Simulation summary

formula	symmetry	case	functional	remark	surface energy γ [J m-2]
tetragonal Tl2HgSiTe4	I-42m, tetragonal	(001) face, 17.5 Å film	HSE06	doubtful: it includes the strain energy of another functional's geometry	0.56
YbPt3	Pm-3m	(111) surface, 4.7 Å film	PBEsol	-	1.56